Formula & System & Method & Remark & Energy relative to the bulk cubic (fluorite, Fm-3m) phase and free H2O at 0 K [meV per cation] \\
\hline
isolated slab of 8 cation layers cleaved from bulk Fm-3m fluorite CeO$_2$ parallel to (110) & surface loading of 4 H$_2$O for every 42 Å² of each face & r2SCAN on r2SCAN+rVV10 geometries & not checked against measurements & -82.4 \\